DFT results

r2SCAN+rVV10 predicts that a sheet of rhombohedral Tl2ZrBr6 [R-3] (1 layer) has a CBM depth below vacuum of 3.99 eV.

r²SCAN gives the tetragonal Cs2CdGeTe4(100) surface [I-42m] (13.5 Å film) a CBM depth below vacuum of 3.94 eV.

TASK gives a sheet of GeO [Pmn21] (1 layer) a CBM depth below vacuum of 2.34 eV.

HSE gives the (110) surface of BeTlCl3 [C2/m] (20.4 Å film) a CBM depth below vacuum of 2.32 eV.